First-principles data

At the sX-LDA level, Hf3 Se8 Ti1 (P1) (remark: doubtful: it includes the strain energy of another functional's geometry) shows an alloy formation enthalpy from the Pca21 parent compounds HfSe2 and TiSe2 of 7.991 meV atom⁻¹.